Computed values

Ti2V2C3N in R-3m, neutral native N interstitial, 32 atoms/cell | HSE06 | density of states within about 0.4 eV of the Fermi level 0.274 states/eV per atom
Pt2Si in I4/mmm, Pb substituting for Pt, 1 in 16 | mBEEF | density of states within about 0.4 eV of the Fermi level 0.344 states/eV per atom
Ir2Si in Pnma, Cu incorporated on the Si sublattice, doped with 12.5% copper | r²SCAN+SOC | density of states within about 0.4 eV of the Fermi level 0.511 states/eV per atom
L21 TaCo2Al, Fe incorporated on the Al sublattice, sublattice concentration 1/8 | r²SCAN+rVV10 | density of states within about 0.4 eV of the Fermi level 0.219 states/eV per atom | spin polarisation near the Fermi level 90.34 % | net spin moment of the cell 21 μB | largest spin moment on one atom 3.274 μB
eta-Fe5Si3, Pd incorporated on the Fe sublattice (15-fold site), sublattice concentration 1/20 | optB86b-vdW | density of states within about 0.4 eV of the Fermi level 0.874 states/eV per atom | spin polarisation near the Fermi level -41.40 % | net spin moment of the cell 28.82 μB | largest spin moment on one atom 1.846 μB
Cu2SiSe3 in Imm2, neutral Se-on-Cu antisite defect, 30 atoms/cell | r²SCAN+SOC | density of states within about 0.4 eV of the Fermi level 0.286 states/eV per atom
La2Ir4NiGe3 in P-4m2, Au incorporated on the Ir sublattice (site 1 of 3), sublattice concentration 1/12 | EV93 | density of states within about 0.4 eV of the Fermi level 0.700 states/eV per atom
Sr2Pd6BSi in R-3m, La substituting for Sr, 1 in 8 | vdW-DF-C09 | density of states within about 0.4 eV of the Fermi level 0.419 states/eV per atom